[TASK] W₂Se₃Te [P2/m], two-dimensional crystal, layer count 1: calculated band gap = 1.64 eV
[SCAN+rVV10] Li₂UN₂ [P3̄m1]: calculated band gap = 0.00 eV
[r²SCAN+rVV10] MgSnSi2O6 [R3], sheet, 2 layers: calculated band gap = 2.94 eV
[PBEsol] HgZnSSe [R3m], (11-20) surface, 6.0 Å film: calculated band gap = 1.38 eV
[HSEsol] Mg₂La₃Ag [P4/mmm], (101) slab, film 11.0 angstroms in thickness: calculated band gap = 0.00 eV
[HSE06] CoNi₄ [I4/m], (001) slab, film 6.9 angstroms in thickness: calculated band gap = 0.00 eV
[HSE06] BaCoNiP₂, (100) slab, approx. thickness 8 Å, Ca instead of the outermost Ba: calculated band gap = 0.00 eV
[HSE06] Ag₄Cu [I4/m], (100) slab, film 9.5 angstroms in thickness: calculated band gap = 0.00 eV